K2TlIn3Br6 (C2); PET-OMat-S (machine-learned potential); S-wave velocity of the polycrystalline material: 1.246 km s⁻¹; Debye temperature ΘD from the average sound velocity: 123.7 K
B₂CoNi (#38); DFT-PBEsol; S-wave velocity of the polycrystalline material: 4.303 km s⁻¹; Debye temperature ΘD from the average sound velocity: 724.7 K
Ru2CoPtNi2Al6 (I4mm); SevenNet-0 (machine-learned potential); S-wave velocity of the polycrystalline material: 2.288 km s⁻¹; Debye temperature ΘD from the average sound velocity: 327.9 K
BCCo₄Sc₂Si₂ (#38); HISS; S-wave velocity of the polycrystalline material: 4.965 km s⁻¹; Debye temperature ΘD from the average sound velocity: 734.9 K